First-principles data

Calculations on the AgZn₂AuO₄(201̄) surface (C2/m, #12) with r²SCAN (remark: may be polar) yield a surface energy of 1.0 J/m².